| Compound | System | Functional | Remark | Result |
|---|---|---|---|---|
| InAs (F-43m) with Si replacing 3.7% of the As atoms (6.6×10²⁰ cm⁻³) | neutral dopants in a periodic supercell, lattice constants fixed at the undoped r2SCAN+rVV10 values, without SOC | LAK on r²SCAN geometries | not checked against measurements | E_V − E_F 0.193 eV; E_C − E_F 0.759 eV |
| InP (F-43m) with C on 6.25% of the P sites (1.2×10²¹ cm⁻³) | periodic array of neutral dopants, at the undoped r2SCAN+rVV10 lattice, no spin-orbit coupling | HSE06 on r²SCAN geometries | not checked against measurements | Fermi level position below the valence band maximum of the undoped host at the same hole concentration with a jellium background 0.289 eV |
| InAs (F-43m) with Be replacing 3.12% of the In atoms (5.6×10²⁰ cm⁻³) | neutral dopants in a periodic supercell, lattice constants fixed at the undoped r2SCAN+rVV10 values, without SOC | TASK on r²SCAN geometries | not checked against measurements | Fermi level position below the valence band maximum of the undoped host at the same hole concentration with a jellium background 0.187 eV |
| 2H-WS2 (P63/mmc) with P on 6.25% of the S sites (2.3×10²¹ cm⁻³) | bulk layered crystal, periodic array of neutral dopants, at the undoped r2SCAN+rVV10 lattice, no spin-orbit coupling | LAK on r²SCAN+rVV10 geometries | not checked against measurements | Fermi level position below the valence band maximum of the undoped host at the same hole concentration with a jellium background 0.765 eV |
| 2H-WSe₂ (P63/mmc) with a substitutional As_Se density of 3.2×10²⁰ cm⁻³ (1% of the Se sublattice) | non-SOC calculation, bulk layered phase, ordered array of charge-neutral dopants, undoped lattice constants from r2SCAN+rVV10 | LAK on r²SCAN+rVV10 geometries | not checked against measurements | depth of E_F below the valence-band edge for rigid undoped-host bands with the same hole count 0.207 eV; DOS at the Fermi level in the rigid-band approximation (undoped host, same hole density) 2.4e+21 per eV per cm³ |
| InP (F-43m) with 6.25% of the In atoms replaced by Mg (1.2×10²¹ cm⁻³) | neutral dopants in a periodic supercell, lattice constants fixed at the undoped r2SCAN+rVV10 values, without SOC | LAK on r²SCAN geometries | not checked against measurements | E_V − E_F 0.239 eV; E_C − E_F 1.940 eV |
| 2H-WSe₂ (P63/mmc) with a substitutional Nb_W density of 5.0×10²⁰ cm⁻³ (3.12% of the W sublattice) | non-SOC calculation, bulk layered phase, ordered array of charge-neutral dopants, undoped lattice constants from r2SCAN+rVV10 | LAK on r²SCAN+rVV10 geometries | not checked against measurements; the sampled k-points may miss some valleys | E_V − E_F 0.235 eV; E_C − E_F 1.402 eV |
| P-4m2 Si₃Ge with 7.5×10²⁰ Al atoms/cm³ occupying 2.08% of the Si positions | ordered alloy, periodic array of neutral dopants, site beside 2 Si and 2 Ge, at the undoped r2SCAN lattice, site symmetry mm2, no spin-orbit coupling | LAK on r²SCAN geometries | not checked against measurements; another form is close in energy, and other methods may prefer it | Fermi level position below the valence band maximum of the undoped host at the same hole concentration with a jellium background 0.278 eV |
| 2H-MoSe2 (P63/mmc) with Ta on 2% of the Mo sites (3.2×10²⁰ cm⁻³) | bulk layered crystal, periodic array of neutral dopants, at the undoped r2SCAN+rVV10 lattice, no spin-orbit coupling | TASK on r²SCAN+rVV10 geometries | not checked against measurements | depth of E_F below the valence-band edge for rigid undoped-host bands with the same hole count 0.190 eV; DOS at the Fermi level in the rigid-band approximation (undoped host, same hole density) 2.6e+21 per eV per cm³ |
| 4H polytype of SiC (P6₃mc) in which boron occupies 0.781% of the silicon sites (3.8×10²⁰ dopants per cm³) | neutral impurity under periodic boundary conditions, hexagonal-layer site surrounded by 4 C, site-symmetry group 3m, cell held at the undoped r2SCAN lattice, without spin-orbit coupling | TASK on r²SCAN geometries | not checked against measurements; another form is close in energy, and other methods may prefer it | depth of E_F below the valence-band edge for rigid undoped-host bands with the same hole count 0.087 eV; DOS at the Fermi level in the rigid-band approximation (undoped host, same hole density) 6.5e+21 per eV per cm³ |
| 2H-MoSe₂ (P63/mmc) with a substitutional As_Se density of 3.2×10²⁰ cm⁻³ (1% of the Se sublattice) | non-SOC calculation, bulk layered phase, ordered array of charge-neutral dopants, undoped lattice constants from r2SCAN+rVV10 | TASK on r²SCAN+rVV10 geometries | not checked against measurements | depth of E_F below the valence-band edge for rigid undoped-host bands with the same hole count 0.190 eV; DOS at the Fermi level in the rigid-band approximation (undoped host, same hole density) 2.6e+21 per eV per cm³ |
| 2H-MoSe₂ (P63/mmc) with a substitutional Ta_Mo density of 5.0×10²⁰ cm⁻³ (3.12% of the Mo sublattice) | non-SOC calculation, bulk layered phase, ordered array of charge-neutral dopants, undoped lattice constants from r2SCAN+rVV10 | LAK on r²SCAN+rVV10 geometries | not checked against measurements | depth of E_F below the valence-band edge for rigid undoped-host bands with the same hole count 0.244 eV; DOS at the Fermi level in the rigid-band approximation (undoped host, same hole density) 3.2e+21 per eV per cm³ |
| SiGe (F-43m) with Ga replacing 3.7% of the Ge atoms (8.7×10²⁰ cm⁻³) | ordered-alloy model without spin-orbit coupling, periodic arrangement of neutral dopant atoms, undoped bulk r2SCAN cell dimensions | HSE06 on r²SCAN geometries | not checked against measurements | E_V − E_F 0.333 eV; E_C − E_F 1.335 eV |
| 2H-MoS₂ (P63/mmc) with a substitutional As_S density of 3.7×10²⁰ cm⁻³ (1% of the S sublattice) | non-SOC calculation, bulk layered phase, ordered array of charge-neutral dopants, undoped lattice constants from r2SCAN+rVV10 | TASK on r²SCAN+rVV10 geometries | not checked against measurements | Fermi level position below the valence band maximum of the undoped host at the same hole concentration with a jellium background 0.252 eV |
| SiGe (F-43m) with B on 3.7% of the Si sites (8.7×10²⁰ cm⁻³) | ordered alloy, periodic array of neutral dopants, at the undoped r2SCAN lattice, no spin-orbit coupling | TASK on r²SCAN geometries | not checked against measurements | depth of E_F below the valence-band edge for rigid undoped-host bands with the same hole count 0.364 eV; DOS at the Fermi level in the rigid-band approximation (undoped host, same hole density) 3.9e+21 per eV per cm³ |
| heavily doped Si (Fd-3m) with B substituting for 0.781% of the host atoms (3.9×10²⁰ cm⁻³) | periodic charge-neutral doping, pristine r2SCAN lattice constants, SOC not included | HSE06 on r²SCAN geometries | not checked against measurements | Fermi level position below the valence band maximum of the undoped host at the same hole concentration with a jellium background 0.165 eV |